HgCd$_{6}$Se$_{3}$Te$_{4}$ (R3m, No. 160) / HISS / mean electron effective mass: 0.10 m_e
RbK3Ge2As4 (Cm, no. 8) / DFT (r2SCAN) / mean electron effective mass: 1.10 m_e